Simulation summary

Task: estimate the PBEsol+DMFT result for Co₂Ga₂Se₅ (P-3m1, no. 164).
Answer: largest lasting moment of a d shell in the paramagnet 0.944 μB, largest instantaneous moment of a d shell 1.592 μB and mass enhancement of the quasiparticles 3.430

Q: What does DFT-PBEsol give for Ti₅Mo (P-3m1, no. 164) (in the unit cell of V₅Mo)?
A: The bulk modulus is 242 GPa.

Task: estimate the hybrid DFT (HSE06) result for In3GaP2Sb2 (Pm).
Answer: density of states within about 0.2 eV of the Fermi level 0.038 states/eV per atom

Task: estimate the TASK result for B₇N₄P₃ (I-4m2, no. 119) (remark: doubtful).
Answer: hole mass (harmonic mean over directions) 0.299 m_e

Task: estimate the DFT-PBEsol result for YHfN2 (R-3m).
Answer: volume 12.6 Å³/atom

Task: estimate the WC result for Ni₃Ga (Fm-3m, no. 225).
Answer: density of states within about 0.2 eV of the Fermi level 0.777 states/eV per atom and mean Fermi velocity 3.043 10⁵ m/s

Q: What does DFT (r2SCAN) give for InAlO₃ (R3c, no. 161) ((0001) plane strained biaxially by -0.5%)?
A: The theoretical smallest direct gap is 3.186 eV.

Q: What does DFT (r2SCAN) give for Hf₃NbO₈ (Cmmm, no. 65) (+1% strain applied along the [001] axis)?
A: The volume is 10.7 Å³/atom.

Q: What does r2SCAN+rVV10 give for VMo₂PtTe₈ (P2/m, no. 10)?
A: The volume is 26.6 Å³/atom.

Task: estimate the r2SCAN+SOC result for TiGe₃ (Cmcm, no. 63).
Answer: density of states within about 0.2 eV of the Fermi level 0.342 states/eV per atom

Task: estimate the PET-MAD-S 1.6+D3(BJ) (machine-learned potential) result for Tl₂O (R-3m, no. 166) (-0.75% strain applied along the [11-20] axis).
Answer: energy relative to the unstrained cell 0.159 meV/atom and uniaxial stress, positive in tension -0.331 GPa

Q: What does SevenNet-0 (machine-learned potential) give for Zr₈Co₂N (C2/m, no. 12) (-2.4% strain applied along the [010] axis)?
A: The energy relative to the unstrained cell is 2.439 meV/atom and the uniaxial stress, positive in tension is -1.746 GPa.

Q: What does DFT (r2SCAN) give for V4Co5Sb5 (I-4) (+2% biaxial strain in the (100) plane)?
A: The energy relative to the unstrained cell is 10.95 meV/atom and the mean in-plane stress, positive in tension is 5.130 GPa.

Q: What does HSE12s give for HfNi2Al5 (I4/mmm) (-3% biaxial strain in the (001) plane)?
A: The density of states within about 0.2 eV of the Fermi level is 0.203 states/eV per atom.

Task: estimate the DFT (r2SCAN) result for TaNbAu₆Zn₄ (P4/mmm, no. 123) (P = 15 GPa).
Answer: density of states within about 0.4 eV of the Fermi level 0.372 states/eV per atom

Task: estimate the LDA (VWN) result for Hf₃Pd₂Al₃ (P-62m, no. 189).
Answer: density of states within about 0.2 eV of the Fermi level 0.579 states/eV per atom

Task: estimate the SCAN0 result for Cs2CoSeSF (Cm).
Answer: theoretical smallest direct gap 2.977 eV

Q: What does hybrid DFT (HSE06) give for CaTiGe₂O₇ (C2, no. 5) ((001) plane strained biaxially by -1%)?
A: The volume is 12.3 Å³/atom.

Task: estimate the HSE06+D3(BJ) result for C8H18N2Te4 (C2/m) (+0.75% biaxial strain in the (100) plane).
Answer: electron effective mass 1.19 m_e

Task: estimate the DFT (r2SCAN) result for NbPt₃ (I4/mmm, no. 139) ((001) plane strained biaxially by -1.2%).
Answer: mean Fermi velocity 5.082 10⁵ m/s, energy relative to the unstrained cell 4.969 meV/atom and mean in-plane stress, positive in tension -4.327 GPa

Q: What does rVV10 give for C₂H₆Cu (P2₁/c, no. 14)?
A: The density of states within about 0.4 eV of the Fermi level is 0.097 states/eV per atom.

Q: What does EAM (force field) give for Fe₄PtNi₅ (C2/m, no. 12)?
A: The bulk modulus is 160 GPa.

Q: What does MACE-MPA-0 (machine-learned potential) give for Hf₂Co₃Ga (R-3m, no. 166)?
A: The formation energy is -0.45 eV/atom.

Q: What does PET-OMat-S (machine-learned potential) give for HfRh₂P₂ (P-3m1, no. 164) (remark: without LO-TO splitting)?
A: The highest zone-center phonon is 358 cm-1.

Task: estimate the hybrid DFT (HSE06) result for Rh₄Ga₃Ge (R3, no. 146).
Answer: density of states within about 0.2 eV of the Fermi level 0.450 states/eV per atom

Task: estimate the optPBE-vdW result for SnPb3O6 (R3).
Answer: volume 17.2 Å³/atom

Q: What does vdW-DF3-opt2 give for NbNiSi₃ (Cmmm, no. 65) (-0.8% strain applied along the [001] axis)?
A: The theoretical band gap is 0.00 eV.

Task: estimate the DFT (LDA) result for Mg6GaAl (P4/mmm) (remark: doubtful: the k-mesh, or the interpolation on it, may be too coarse).
Answer: elastic constant C44 34.18 GPa

Task: estimate the hybrid DFT (HSE06) result for Eu₂SnSeTe₂ (Immm, no. 71).
Answer: largest spin moment on one atom 6.714 μB

Q: What does DFT (r2SCAN) give for NiCo₆Ag (P4/mmm, no. 123)?
A: The formation energy is 0.16 eV/atom.

Q: What does DFT (r2SCAN) give for Mn₂CoGe (F-43m, no. 216) (P = 12 GPa) (remark: doubtful)?
A: The volume is 11.3 Å³/atom.

Task: estimate the vdW-DF-cx result for 2H-YCuO2 (P63/mmc) (-4.5% biaxial strain in the (0001) plane) (remark: doubtful).
Answer: hole mass (harmonic mean over directions) 1.538 m_e